Simulation summary

Hf2IrPd in Fm-3m by r²SCAN => plasma frequency 5.41 eV, rms Fermi velocity 5.12 ×10⁵ m/s, resistivity times mean free path 8.84 ×10⁻¹⁶ Ω m²
BaFe2CmO5 in P4/mmm by r2SCAN+U => electrons per atom (filled shells, Cm 5f) 7.1, band centre from the valence band top (filled shells, Cm 5f) -2.37 eV, electrons per atom (filled shells, O 2p) 5.1, band centre from the valence band top (filled shells, O 2p) -4.15 eV
C7H8ClNOZn in P212121 by r2SCAN + spin-orbit coupling => valence spin splitting 0.00 meV, conduction spin splitting 0.00 meV
Ni2P (dinickel phosphide) in Pnma by r²SCAN => electrons per atom (filled shells, Ni 3d) 8.8, band centre from the Fermi level (filled shells, Ni 3d) -2.73 eV, electrons per atom (filled shells, P 3p) 3.9, band centre from the Fermi level (filled shells, P 3p) -6.03 eV